First-principles data

## rhombohedral Na7PaS6 (space group R3, rhombohedral)
HSE06 hybrid DFT results
computed least direct gap: 3.37 eV
computed band gap with spin-orbit coupling: 3.17 eV
computed least direct gap with spin-orbit coupling: 3.19 eV

## La2AgZn4Si3 (space group P-4m2)
r2SCAN meta-GGA results
field gradient Vzz (La): -6.09 ×10²¹ V/m²
field gradient's asymmetry (La): 0.72
quadrupole coupling size (La): 30.3 MHz
highest NQR line (La): 6.14 MHz
field gradient Vzz (Ag): -7.88 ×10²¹ V/m²
field gradient's asymmetry (Ag): 0.00

## monoclinic Sr2NiBr6 (space group P21/c, monoclinic)
r²SCAN+U+rVV10 results
mean electron mass: 28.00 electron masses

## monoclinic CsSc2Cl7 (space group P21/m, monoclinic)
r²SCAN+rVV10 results
mean Bader basin volume (Cs): 37.7 Å³
mean Bader basin volume (Sc): 9.6 Å³
mean Bader basin volume (Cl): 31.3 Å³